When I2O5 (P21/c) (+1.5% biaxial strain in the (010) plane) is calculated with vdW-DF-C09, the electron effective mass is 0.80 m_0.

We ran DFT (LDA) on anhydrite II (CaSO4) (-0.8% uniaxial strain along [100]) and found that its electron effective mass is 0.53 m_0.

When AlBN2 (Amm2, #38) is calculated with rVV10, the electron effective mass is 0.45 m_0.

We ran DFT (LDA) on SnGeSi2O8 (Imm2, #44) (-2% biaxial strain in the (010) plane) and found that its electron effective mass is 0.35 m_0.

We ran DFT-PBE on the bismuth tantalum oxide BiTaO4 (I41/a, #88) and found that its electron effective mass is 1.17 m_0.

When the tungsten molybdenum oxide WMo3O12 (Pm, #6) (+0.75% uniaxial strain along [100]) is calculated with rVV10, the electron effective mass is 1.03 m_0.

We ran DFT-PBEsol on the strontium lead zirconium oxide SrPbZr2O6 (I-42m, #121) (remark: doubtful) and found that its electron effective mass is 0.50 m_0.

When cubic TiBaO3 (Pm-3m, #221) is calculated with WC, the electron effective mass is 0.60 m_0. Measurements on TiBaO3 (P4mm) find an electron mass of 6.5 m_e.

We ran DFT-PBE on a nanosheet of GaInSSe (+1% biaxial strain in its plane) and found that its electron effective mass is 0.20 m_0.

When the potassium lithium antimonide K2LiSb (Cmcm, #63) is calculated with mBJ, the electron effective mass is 0.27 m_0.

When α-Fe2O3 (R-3c, #167) is calculated with DFT-PBE (remark: doubtful: the run may have ended in a false, metastable or unconverged electronic or spin state), the electron effective mass is 2.97 m_0.

When delafossite RhCuO2 is calculated with DFT-PBE, the electron effective mass is 0.53 m_0.

We ran DFT-PBEsol on α-Si3N4 (P31c) (+1.5% biaxial strain in the (0001) plane) and found that its electron effective mass is 0.72 m_0. In experiments on Si3N4 (amorphous), the electron mass is 0.5 m_e (film, approximate value).

We ran DFT-PBEsol on PbCsBrCl2 perovskite (P4/mmm, #123) and found that its electron effective mass is 0.19 m_0.

When Zn2Mg2S3Se (P3m1, #156) (+0.8% biaxial strain in the (10-10) plane) is calculated with DFT-PBEsol, the electron effective mass is 0.19 m_0.

When HfGeO4 (P-4m2, #115) is calculated with DFT-r2SCAN, the electron effective mass is 0.29 m_0.

When Cd4P6ICl (C2, #5) (-0.8% biaxial strain in the (010) plane) is calculated with DFT-r2SCAN, the electron effective mass is 0.32 m_0.

We ran PBEsol+D3(BJ) on w-BN (P63mc) (+1.5% uniaxial strain along [0001]) and found that its electron effective mass is 0.41 m_0.

When In4P3As (Cm, #8) is calculated with DFT-PBEsol, the electron effective mass is 0.03 m_0.

When the zinc scandium aluminum oxide Zn2ScAl3O8 (R-3m, #166) is calculated with DFT-PBE, the electron effective mass is 0.35 m_0.

When the scandium niobium oxide ScNbO4 (P-4m2, #115) is calculated with revPBE (remark: doubtful), the electron effective mass is 0.61 m_0.

We ran rev-vdW-DF2 on W3MoS6Se2 (Cm, #8) (+0.8% uniaxial strain along [001]) (remark: doubtful) and found that its electron effective mass is 0.54 m_0.

We ran DFT-PBEsol on Ga3P2N (Cmc21, #36) (+2.4% uniaxial strain along [001], other dimensions held) and found that its electron effective mass is 0.12 m_0.

When Ba2CsPI2 (P-6m2, #187) is calculated with DFT (LDA), the electron effective mass is 0.38 m_0.